YLuNi2In4 [Amm2] was studied in GGA-PBEsol, where its electronic DOS in a window of about ±0.4 eV centered on the Fermi energy equals 0.453 states/eV per atom, its G_H equals 45.36 GPa, its Young's modulus (Voigt–Reuss–Hill average) equals 117.2 GPa, its maximum zone-centre vibrational frequency of the computational cell equals 205.6 cm⁻¹, its formation energy referenced to the Cmcm phases of YNiIn2 and LuNiIn2 equals 0.294 meV per atom and its ν_VRH equals 0.292. In experiments on bulk ScAl2 (C15 (Cu2Mg type), Fd-3m), the band gap is 0 eV (a metal, no gap). Within r²SCAN, ScAl2(10-10) [P6_3/mmc] (4.6-Å-thick slab) is found to have a calculated band-gap energy of 0.00 eV. SnHg3S4 [P-43m] was studied in DFT-LDA, where its atomic volume equals 26.4 A^3/atom. Within GGA-PBEsol, cadmium at the bismuth position (site 2 of 2) in Sr2Bi2O5 [Pnma] (substituted fraction x = 1/8) (remark: doubtful: the moment doesn't fit the electron count, so bands are partly filled on this k-mesh) is found to have a total spin moment per cell of 0.889 Bohr magnetons and a maximum local spin moment of 0.289 Bohr magnetons. Within GGA-PBEsol, Zr4CoPt(101) [P4/mcc] (8.3-Å-thick slab) is found to have an electron work function of 3.68 eV. Sb substituting for Te (site 1 of 2) in Pt4S3Se3Te2 [P1] (1 in 4) was studied in r2SCAN+D3(BJ)+SOC, where its electronic DOS in a window of about ±0.4 eV centered on the Fermi energy equals 0.285 states/eV per atom. Within HSE, the neutral platinum vacancy (12-fold site) in Ba2CaPt7B2 [C2/m] (36 atoms/cell) is found to have an electronic DOS in a window of about ±0.4 eV centered on the Fermi energy of 0.200 states/eV per atom. CoAlGe(100) [P4/nmm] (5.8-Å-thick slab) was studied in SOGGA, where its magnetic moment equals 0.07 Bohr magnetons per atom.